Zr4Ru5Ga (space group P4/mmm), neutral Ga vacancy, 40-atom cell, from the pure elements
functional: DFT (PBEsol)
defect formation energy: 3.34 eV